Computed values

formula & case & functional & remark & result \\
\hline
V_As near the Al$_2$O$_3$/As-terminated GaAs(001) interface & 6.5 Å into the GaAs from interface 1, the upper As-terminated (001) face of GaAs against Al2O3, at a site bonded to 4 Ga & HSE06 & one site in one model; this method missed its lab check & Fermi-contact term A$_{iso}$ for Ga-69, atom of highest spin density, q = 0 1858.1 MHz \\
nitrogen vacancy near the interface of (0001)-oriented GaN with Al$_2$SiO$_5$ & depth 6.1 Å in GaN, interface 2 = N-polar (000$\bar{1}$) GaN meeting Al$_2$SiO$_5$, 4 Ga nearest neighbours & HSE06 & one site in one model; this method missed its lab check & Fermi-contact term A$_{iso}$ for Ga-69, atom of highest spin density, q = 0 842.3 MHz \\
near-interface N vacancy complexed with 2 F atoms at SiO$_2$/GaN(1$\bar{1}$00) & at a depth of 0.5 Å in the GaN from interface 1 & HSE06 & one site in one model; this method missed its lab check & Fermi-contact term A$_{iso}$ for Ga-69, atom of highest spin density, q = 0 4339.5 MHz \\
H interstitial near where HfO$_2$ meets the (110) face of GaAs & 1.7 Å into the amorphous HfO2 from interface 2, the lower (110) face of GaAs against HfO2, bonded to 1 O at charge +1, bonded to 1 Ga + 1 Hf at charge -1 & HSE06 & one site in one model; the H stays a proton, with its electrons on the stack's own atoms; this method missed its lab check & Fermi-contact term A$_{iso}$ for Ga-69, atom of highest spin density, q = 0 1779.9 MHz \\
F on N's site with added H near the interface of Al2O3 on GaN(0001) & 4.7 Å into the GaN from interface 1, the Ga face, (0001), of GaN against Al2O3 & HSE06 & one site in one model; its depth differs with its charge; this method missed its lab check & Fermi-contact term A$_{iso}$ for Ga-69, atom of highest spin density, q = +2 1559.6 MHz \\